When CF3COOH adsorbed on hydroxylated monoclinic HfO2(-111), with 2.3 terminal OH and 2.3 bridging OH per nm² (coverage 0.76 per nm², intact) is calculated with r²SCAN+rVV10 (remark: not checked against measurements; at best metastable, as a reacted form is lower in r2SCAN+rVV10; a bond of the surface opens), the adsorption energy (negative if bound) is -1.92 eV. When the reaction [C2H5O]* + MoO2Cl2 → Cl* + [C2H5O]MoO2Cl* at a full inhibitor layer of ethanol (bound by EtOH → C2H5O* + ½ H2; 5.9 per nm²) on bare Mo(110) slab (A = 1.54 nm², P = 10 Pa) is calculated with transition-state theory on rev-vdW-DF2//r²SCAN+rVV10 (remark: not checked against measurements; from a constrained structure, not a true saddle; the adsorbed precursor is ionized, so this holds only at about one per cell; the top may be a constrained point on the way into the layer; with estimated vibrations), the log10 of the rate constant of the reaction from the adsorbed state in s⁻¹ (400 °C) is 7.2. When the sublimation Ga2(C7H17N2O)2(Me)4(s) → Ga2(C7H17N2O)2(Me)4(g) (C7H17N2O has SMILES CN(C)CC([O-])CN(C)C) (molecular crystal, space group P-1, 1 formula unit per primitive cell, hypothetical packing copied from the In analogue, an ordered model of a disordered crystal) is calculated with PBE0-D4//rev-vdW-DF2 (remark: the same calculation in rev-vdW-DF2 missed its lab check on differences between like compounds), the static sublimation energy (no vibrations) is 117.4 kJ/mol, the sublimation enthalpy at 298 K (estimated as the static energy minus 2RT) is 112.5 kJ/mol and the D4 dispersion part of the static sublimation energy is 140.6 kJ/mol. When the aqueous reaction H3PO4 + Sc(OH)2(OScF(OH)(H2O))(H2O) → ScF(OH)(OP(O)(OH)2)(H2O) + Sc(OH)3(H2O) (solutes in molecular (undissociated) form, 1 M in pure water, implicit solvation only) is calculated with DLPNO-CCSD(T)/CBS//B3LYP-D4 plus ωB97M-V/SMD solvation (remark: checked against only a few measurements), the Gibbs energy of reaction at 25 °C is -14.6 kJ/mol.